Simulation summary

Calculations on Fe3O10Sr4 [P-1, no. 2] with r2SCAN+U yield a mean net atomic charge of Sr from Bader analysis of 1.62 e, a mean net atomic charge of Fe from Bader analysis of 1.90 e and a mean net atomic charge of O from Bader analysis of -1.22 e.
Calculations on LaCeY2N4 [P2/m] with r²SCAN yield a mean net atomic charge of La from Bader analysis of 1.74 e, a mean net atomic charge of Ce from Bader analysis of 1.83 e, a mean net atomic charge of Y from Bader analysis of 1.96 e and a mean net atomic charge of N from Bader analysis of -1.87 e.
Calculations on Cl6Eu2K [P-31m, no. 162] with r2SCAN+rVV10 yield a mean net atomic charge of K from Bader analysis of 0.88 e, a mean net atomic charge of Eu from Bader analysis of 1.86 e and a mean net atomic charge of Cl from Bader analysis of -0.77 e.
With r2SCAN+U, we obtain for FeO24P6Ti3 [R3, no. 146] a mean net atomic charge of Fe from Bader analysis of 2.09 e, a mean net atomic charge of Ti from Bader analysis of 2.53 e, a mean net atomic charge of P from Bader analysis of 3.92 e and a mean net atomic charge of O from Bader analysis of -1.38 e.
Calculations on PtSn3S8 [R-3m] with r2SCAN+rVV10 yield a mean net atomic charge of Pt from Bader analysis of 0.57 e, a mean net atomic charge of Sn from Bader analysis of 1.67 e and a mean net atomic charge of S from Bader analysis of -0.70 e.
With r²SCAN, we obtain for MnRuSi2Y [I-4m2, no. 119] a mean net atomic charge of Y from Bader analysis of 1.72 e, a mean net atomic charge of Mn from Bader analysis of 0.37 e, a mean net atomic charge of Ru from Bader analysis of -1.10 e and a mean net atomic charge of Si from Bader analysis of -0.50 e.
Calculations on La3RhSn5 [P-62m, no. 189] with r²SCAN yield a mean net atomic charge of La from Bader analysis of 1.39 e, a mean net atomic charge of Rh from Bader analysis of -0.99 e and a mean net atomic charge of Sn from Bader analysis of -0.64 e.
With r2SCAN+U, we obtain for BaCe2K3O6 [C2/m, no. 12] a mean net atomic charge of K from Bader analysis of 0.81 e, a mean net atomic charge of Ba from Bader analysis of 1.49 e, a mean net atomic charge of Ce from Bader analysis of 2.19 e and a mean net atomic charge of O from Bader analysis of -1.39 e.